{"compound": "rearranged form of bare C54-TiSi2(001), after adsorbing 3.8 S per nm²", "system": "removal of one surface atom as Ti(g), 1.57 nm² cell", "method": "r2SCAN+rVV10", "remark": "not checked against measurements; a rebuilt layer, which a real surface needn't reach; an upper bound", "E_removal (easiest site found, any ligands from the surface) [eV]": 6.38}
{"compound": "initially bare 4H-SiC(11-20) after adsorption of 1.9 F per nm²", "system": "removal of one surface atom as SiF(g), 1.07 nm² cell", "method": "rev-vdW-DF2//r2SCAN+rVV10", "remark": "not checked against measurements; an upper bound", "E_removal (easiest site found, any ligands from the surface) [eV]": 5.31}
{"compound": "AlN(0001), with three F for every four top Al atoms, after replacing 3.0 N per nm² by 3 F each", "system": "removal of one surface atom as AlF3(g), 1.00 nm² cell", "method": "HSE06//r2SCAN+rVV10", "remark": "not checked against measurements; a rebuilt layer, which a real surface needn't reach; an upper bound; the polar slab has an unscreened field", "E_removal (easiest site found, any ligands from the surface) [eV]": 2.49}
{"compound": "initially bare Au(111), after adsorbing 3.4 F per nm²", "system": "removal of one surface atom as AuF(g), 0.87 nm² cell", "method": "rev-vdW-DF2//r2SCAN+rVV10", "remark": "not checked against measurements; an upper bound", "E_removal (easiest site found, any ligands from the surface) [eV]": 3.34}
{"compound": "initially clean bixbyite Y2O3(111) after adsorption of 4.6 HBr/nm²", "system": "removal of one surface atom as YBr3(g), 1.94 nm² cell", "method": "RPBE//r2SCAN+rVV10", "remark": "not checked against measurements; a rebuilt layer, which a real surface needn't reach; an upper bound", "E_removal (easiest site found, any ligands from the surface) [eV]": 3.72}
{"compound": "bare Al(100) following iodine adsorption, 0.8 × 10¹⁴ cm⁻² I added", "system": "removal of one surface atom as AlI(g), 1.27 nm² cell", "method": "rev-vdW-DF2//r2SCAN+rVV10", "remark": "not checked against measurements; an upper bound", "E_removal (easiest site found, any ligands from the surface) [eV]": 2.17}
{"compound": "H-terminated Ge(111) (one H per top Ge atom) with 4.8 H per nm² replaced by Br", "system": "removal of one surface atom as GeBr2(g), 1.25 nm² cell", "method": "HSE06//r2SCAN+rVV10", "remark": "not checked against measurements; an upper bound", "E_removal (easiest site found, any ligands from the surface) [eV]": 3.77}
{"compound": "initially bare InP(110), after adsorbing 2.7 I per nm²", "system": "removal of one surface atom as PI3(g), 1.47 nm² cell", "method": "HSE06//r2SCAN+rVV10", "remark": "not checked against measurements; a rebuilt layer, which a real surface needn't reach; an upper bound", "E_removal (easiest site found, any ligands from the surface) [eV]": 4.14}
{"compound": "Br-substituted α-Al2O3(1-102) (initially bare, 1.6 O replaced per nm², 2 Br per replaced O)", "system": "removal of one surface atom as AlBr3(g), 1.22 nm² cell", "method": "rev-vdW-DF2//r2SCAN+rVV10", "remark": "not checked against measurements; a rebuilt layer, which a real surface needn't reach; an upper bound", "E_removal (easiest site found, any ligands from the surface) [eV]": 4.07}
{"compound": "initially bare hexagonal La2O3(0001), after adsorbing 11.6 HBr per nm²", "system": "removal of one surface atom as H2O(g), 1.20 nm² cell", "method": "RPBE//r2SCAN+rVV10", "remark": "not checked against measurements; a rebuilt layer, which a real surface needn't reach; an upper bound", "E_removal (easiest site found, any ligands from the surface) [eV]": 0.56}
{"compound": "GaN(0001) with F:Ga(top) = 3:4 after 3.8 HF per nm² have adsorbed", "system": "removal of one surface atom as GaF3(g), 1.05 nm² cell", "method": "RPBE//r2SCAN+rVV10", "remark": "not checked against measurements; a rebuilt layer, which a real surface needn't reach; an upper bound; the polar slab has an unscreened field", "E_removal (easiest site found, any ligands from the surface) [eV]": 2.07}
{"compound": "O adsorbed on clean GaAs(110), coverage 26.6 nm⁻²", "system": "removal of one surface atom as AsO(g), 1.35 nm² cell", "method": "r2SCAN+rVV10", "remark": "not checked against measurements; a rebuilt layer, which a real surface needn't reach; an upper bound", "E_removal (easiest site found, any ligands from the surface) [eV]": 4.88}
{"compound": "bare Pd(111) following oxygen adsorption, 3.8 × 10¹⁴ cm⁻² O added", "system": "removal of one surface atom as Pd(g), 0.79 nm² cell", "method": "RPBE//r2SCAN+rVV10", "remark": "not checked against measurements; an upper bound; its electronic state is in doubt; r2SCAN+rVV10's magnetism here may be an artefact", "E_removal (easiest site found, any ligands from the surface) [eV]": 3.91}
{"compound": "HF-dosed m-WO3(001), initially clean, at an uptake of 3.7 HF nm⁻²", "system": "removal of one surface atom as WO2F2(g), 1.08 nm² cell", "method": "r2SCAN+rVV10", "remark": "not checked against measurements; an upper bound", "E_removal (easiest site found, any ligands from the surface) [eV]": 4.36}
{"compound": "bare 2×2-reconstructed Si(111) containing adatoms and rest atoms, following bromine adsorption to 11.7 × 10¹⁴ cm⁻²", "system": "removal of one surface atom as SiBr4(g), 1.53 nm² cell", "method": "RPBE//r2SCAN+rVV10", "remark": "not checked against measurements; a rebuilt layer, which a real surface needn't reach; an upper bound; this coverage is unstable against its neighbours, or a lower structure was missed", "E_removal (easiest site found, any ligands from the surface) [eV]": -1.09}
{"compound": "Cl adsorbed on clean In0.5Ga0.5As(110), coverage 5.5 nm⁻²", "system": "removal of one surface atom as GaCl3(g), 1.46 nm² cell", "method": "RPBE//r2SCAN+rVV10", "remark": "not checked against measurements; a rebuilt layer, which a real surface needn't reach; an upper bound; the alloy is an ordered stand-in", "E_removal (easiest site found, any ligands from the surface) [eV]": 1.00}
{"compound": "bare Ta(110) following oxygen adsorption, 19.6 × 10¹⁴ cm⁻² O added", "system": "removal of one surface atom as TaO2(g), 0.92 nm² cell", "method": "RPBE//r2SCAN+rVV10", "remark": "not checked against measurements; a rebuilt layer, which a real surface needn't reach; an upper bound", "E_removal (easiest site found, any ligands from the surface) [eV]": 7.37}
{"compound": "initially bare Ru(10-10), after adsorbing 8.7 Br per nm²", "system": "removal of one surface atom as RuBr3(g), 0.92 nm² cell", "method": "rev-vdW-DF2//r2SCAN+rVV10", "remark": "not checked against measurements; an upper bound; r2SCAN+rVV10's magnetism here may be an artefact", "E_removal (easiest site found, any ligands from the surface) [eV]": 7.54}
{"compound": "β-Si3N4(10-10) terminated with 4.5 NH2 and 4.5 NH per nm², at an adsorbed HF coverage of 6.0 per nm²", "system": "removal of one surface atom as SiF4(g), 1.32 nm² cell", "method": "rev-vdW-DF2//r2SCAN+rVV10", "remark": "not checked against measurements; an upper bound", "E_removal (easiest site found, any ligands from the surface) [eV]": 3.08}
{"compound": "initially bare amorphous HfO2 surface at an adsorbed HCl coverage of 15.1 nm⁻²", "system": "removal of one surface atom as H2O(g), 1.20 nm² cell", "method": "HSE06//r2SCAN+rVV10", "remark": "not checked against measurements; a rebuilt layer, which a real surface needn't reach; an upper bound; one patch of a glass that a learned potential made", "E_removal (easiest site found, any ligands from the surface) [eV]": 1.24}
{"compound": "SrO-terminated tetragonal SrTiO3 (001), bare before modification, with 2.5 O/nm² substituted by 2 F each", "system": "removal of one surface atom as SrF2(g), 1.21 nm² cell", "method": "rev-vdW-DF2//r2SCAN+rVV10", "remark": "not checked against measurements; an upper bound", "E_removal (easiest site found, any ligands from the surface) [eV]": 3.72}
{"compound": "diamond(111), with one H on each top C atom, after replacing 4.6 H per nm² by Cl", "system": "removal of one surface atom as CCl4(g), 0.88 nm² cell", "method": "HSE06//r2SCAN+rVV10", "remark": "not checked against measurements; an upper bound", "E_removal (easiest site found, any ligands from the surface) [eV]": 11.29}
{"compound": "bare Ag(100) following oxygen adsorption, 24.1 × 10¹⁴ cm⁻² O added", "system": "removal of one surface atom as Ag(g), 1.33 nm² cell", "method": "r2SCAN+rVV10", "remark": "not checked against measurements; a rebuilt layer, which a real surface needn't reach; an upper bound; the slab may be too thin", "E_removal (easiest site found, any ligands from the surface) [eV]": 3.39}
{"compound": "bare Nb(110) following hydrogen adsorption, 19.6 × 10¹⁴ cm⁻² H added", "system": "removal of one surface atom as Nb(g), 0.92 nm² cell", "method": "rev-vdW-DF2//r2SCAN+rVV10", "remark": "not checked against measurements; an upper bound", "E_removal (easiest site found, any ligands from the surface) [eV]": 8.88}
{"compound": "initially bare Ir(111), after adsorbing 5.2 O per nm²", "system": "removal of one surface atom as IrO3(g), 0.76 nm² cell", "method": "RPBE//r2SCAN+rVV10", "remark": "not checked against measurements; an upper bound", "E_removal (easiest site found, any ligands from the surface) [eV]": 4.33}
{"compound": "bare Rh(100) following hydrogen adsorption, 3.5 × 10¹⁴ cm⁻² H added", "system": "removal of one surface atom as Rh(g), 1.15 nm² cell", "method": "RPBE//r2SCAN+rVV10", "remark": "not checked against measurements; an upper bound", "E_removal (easiest site found, any ligands from the surface) [eV]": 5.52}
{"compound": "reconstructed fluorinated rutile TiO2(110) surface bearing both bridging and terminal F, with 5.2 HF adsorbed per nm²", "system": "removal of one surface atom as TiF4(g), 1.15 nm² cell", "method": "r2SCAN+rVV10", "remark": "not checked against measurements; a rebuilt layer, which a real surface needn't reach; an upper bound; sensitive to the slab's thickness", "E_removal (easiest site found, any ligands from the surface) [eV]": 1.42}
{"compound": "Br/Si0.5Ge0.5(100)-p(2×2) (buckled dimers) at 13.1 Br nm⁻², from the clean surface", "system": "removal of one surface atom as SiBr4(g), 1.23 nm² cell", "method": "rev-vdW-DF2//r2SCAN+rVV10", "remark": "not checked against measurements; a rebuilt layer, which a real surface needn't reach; an upper bound; one random arrangement of the alloy", "E_removal (easiest site found, any ligands from the surface) [eV]": 0.35}
{"compound": "initially bare ZrN(100), after adsorbing 14.3 F per nm²", "system": "removal of one surface atom as ZrF(g), 0.84 nm² cell", "method": "RPBE//r2SCAN+rVV10", "remark": "not checked against measurements; a rebuilt layer, which a real surface needn't reach; an upper bound; the slab may be too thin", "E_removal (easiest site found, any ligands from the surface) [eV]": 7.14}
{"compound": "O adsorbed on clean cubic TaN(100), coverage 15.6 nm⁻²", "system": "removal of one surface atom as TaO2(g), 0.77 nm² cell", "method": "rev-vdW-DF2//r2SCAN+rVV10", "remark": "not checked against measurements; a rebuilt layer, which a real surface needn't reach; an upper bound; r2SCAN+rVV10's magnetism here may be an artefact; the slab may be too thin; the starting surface has a lower form", "E_removal (easiest site found, any ligands from the surface) [eV]": 7.76}
{"compound": "initially bare W(110), after adsorbing 7.1 S per nm²", "system": "removal of one surface atom as W(g), 0.85 nm² cell", "method": "RPBE//r2SCAN+rVV10", "remark": "not checked against measurements; an upper bound", "E_removal (easiest site found, any ligands from the surface) [eV]": 8.21}
{"compound": "SiO2(0001) α-quartz slab, initially clean with siloxane termination, following replacement of oxygen by chlorine (2.8 O nm⁻², 2 Cl for each)", "system": "removal of one surface atom as SiCl4(g), 1.44 nm² cell", "method": "HSE06//r2SCAN+rVV10", "remark": "not checked against measurements; a rebuilt layer, which a real surface needn't reach; an upper bound", "E_removal (easiest site found, any ligands from the surface) [eV]": 8.38}